Compound; Symmetry; Functional; ΔH_f [eV/atom]
ZrFr₂Br₆; Fm3̄m, cubic; r2SCAN+rVV10; -1.90
AgCs₂AsI₆; Fm3̄m, cubic; r2SCAN+rVV10; -0.88